AgGaO2 (silver gallium oxide) (P3m1), (11-20) surface, 4.7 Å film / DFT-PBEsol / ionization potential: 6.18 eV
Cd2HgF6(100) surface (Immm), 3.8 Å film / DFT-PBEsol / surface energy: 0.44 J/m2
MgScB4 (Pmmm), In atom occupying a Mg lattice site (InMg), 1 in 4 / DFT-PBEsol / lattice constant a: 3.121 Å / lattice constant b: 3.520 Å / lattice constant c: 5.334 Å / mean distance from the doped site to its 12 nearest neighbours: 2.550 Å / change in volume per atom: 1.319 %
NaZn2Ga2 (I4/mmm) / DFT (LDA) / volume: 17.6 Å³/atom
SnSi2Ge3 (Cm), neutral Sn on the Si site (SnSi) (next to 2 Ge, 1 Si and 1 Sn), 36-atom cell / HSE03 / calculated widest gap near the Fermi level: 0.734 eV / calculated gap between filled and empty levels: 0.734 eV
SbScSeTe2 (R3m), sheet, 1 layer / DFT (LDA) (remark: doubtful) / ionization potential: 4.45 eV
Re2WMoTe8 (Pm) / PBE+D3(BJ) / calculated band gap: 0.00 eV
MoW2SeS5, isolated sheet / DFT-HSE06 (remark: doubtful) / electron affinity: 3.63 eV